Simulation summary

crystal & space group & theory & remark & E$_{TS}$ for H$_{2}$ dissociation in RPBE [eV] & dissociative chemisorption energy of H$_{2}$ with fragments on neighbouring sites at the RPBE level [eV] \\
\hline
CsCl-type RuSi(1 1 0) surface & Pm-3m, No. 221 & RPBE & on (110), next to Ru & 0.12 & 0.09 \\